- gaseous SFCl, name: chlorofluorosulfur: ωB97X-D3(BJ) S-F distance 1.607 Å, S-Cl distance 1.993 Å, Cl-S-F angle 101 degrees
- gaseous SF2, name: sulfur difluoride: ωB97X-D3(BJ) S-F distance (center to ligand) 1.594 Å, F-S-F angle 98 degrees
- gaseous SFBr, name: bromofluorosulfur: ωB97X-D3(BJ) S-F distance 1.609 Å, S-Br distance 2.151 Å, Br-S-F angle 101 degrees